An ordered monolayer of the phosphonic acid C12H11O3P (R-PO(OH)2 → RPO3H* + ½ H2, R = biphenyl-4-yl) on pristine Ag(111) (3.47 molecules per nm², 1 per cell) was studied in optB88-vdW on rev-vdW-DF2 geometries (remark: not checked against measurements), where its average reaction energy per adsorbate (uncoated surface and gas as reference, negative = favourable) equals -1.97 eV.
An ordered monolayer of the amine C10H6F17N (R-NH2 → RNH2*, R = 1H,1H,2H,2H-perfluorodecyl) on bare tetragonal SrTiO3(001), SrO-ended (2.2 molecules per nm², 2 per cell) was studied in r²SCAN+rVV10 on rev-vdW-DF2 geometries (remark: not checked against measurements), where its average reaction energy per adsorbate (uncoated surface and gas as reference, negative = favourable) equals -1.58 eV.
An ordered monolayer of the phosphonic acid C12H11O3P (R-PO(OH)2 → RPO3H* + H*, R = biphenyl-4-yl, H* on a surface anion) on bare rutile SnO2(110) (4.66 molecules per nm², 2 per cell) was studied in r²SCAN+rVV10 on rev-vdW-DF2 geometries (remark: not checked against measurements; sensitive to the slab's thickness; not every molecule is bonded to the surface; protons moved, so the layer isn't quite the equation's product), where its average reaction energy per adsorbate (uncoated surface and gas as reference, negative = favourable) equals -3.47 eV.
An ordered monolayer of the phosphonic acid C4H11O3P (R-PO(OH)2 → RPO3H* + ½ H2, R = butyl) on pristine Al(111) (3.63 molecules per nm², 1 per cell) was studied in BEEF-vdW on rev-vdW-DF2 geometries (remark: not checked against measurements; a thicker slab binds a little more weakly), where its average reaction energy per adsorbate (uncoated surface and gas as reference, negative = favourable) equals -2.44 eV.
Within optB88-vdW on rev-vdW-DF2 geometries, an ordered monolayer of the phosphonic acid C10H6F17O3P (R-PO(OH)2 → RPO3H* + H*, R = 1H,1H,2H,2H-perfluorodecyl, H* on a surface anion) on bare AlN(10-10) surface (2.59 molecules per nm², 2 per cell) (remark: not checked against measurements; protons moved, so the layer isn't quite the equation's product) is found to have an average reaction energy per adsorbate (uncoated surface and gas as reference, negative = favourable) of -7.63 eV.
An ordered monolayer of the phosphonic acid C7H9O3P (R-PO(OH)2 → RPO3H* + H*, R = benzyl, H* on a surface anion) on bare α-Al2O3(0001) (5.11 molecules per nm², 2 per cell) was studied in optB88-vdW on rev-vdW-DF2 geometries (remark: not checked against measurements; protons moved, so the layer isn't quite the equation's product; the molecules pull a cation off the surface, and may etch it), where its average reaction energy per adsorbate (uncoated surface and gas as reference, negative = favourable) equals -3.78 eV.
An ordered monolayer of the amine C10H6F17N (R-NH2 → RNH2*, R = 1H,1H,2H,2H-perfluorodecyl) on bare monoclinic ZrO2(-111) (2.25 molecules per nm², 1 per cell) was studied in optB88-vdW on rev-vdW-DF2 geometries (remark: not checked against measurements), where its average reaction energy per adsorbate (uncoated surface and gas as reference, negative = favourable) equals -2.53 eV.
Within optB88-vdW on rev-vdW-DF2 geometries, an ordered monolayer of the thiol C12H10S (R-SH → RS* + H*, R = biphenyl-4-yl, H* on a surface anion) on bare GaN(10-10) (4.06 molecules per nm², 2 per cell) (remark: not checked against measurements) is found to have an average reaction energy per adsorbate (uncoated surface and gas as reference, negative = favourable) of -3.69 eV.